Simulation summary

Task: estimate the transition-state theory on RPBE//r2SCAN+rVV10 result for the etch step (*Si)2(*SiH)Si(CH3) + H2O(g) → (*Si)2Si(CH3)(OH) + *SiH2 (H2O breaking the Si-Si dimer bond) on silicon (100) surface in the 2×1 reconstruction with one hydrogen atom at each end of every dimer (1.18 nm² cell) (remark: r2SCAN+rVV10 missed its lab check on barriers).
Answer: log10 reaction rate (s⁻¹ per free site, from gas, 1 Torr, 25 °C) -29.6, log10 reaction rate (s⁻¹ per free site, from gas, 1 Torr, 250 °C) -16.0 and log10 reaction rate (s⁻¹ per free site, from gas, 1 Torr, 600 °C) -8.7